Computed values

## BaFeF6 (space group R-3m, no. 166)
r²SCAN+U results
mean Bader charge (Ba): 1.79 e
mean Bader charge (Fe): 2.22 e
mean Bader charge (F): -0.67 e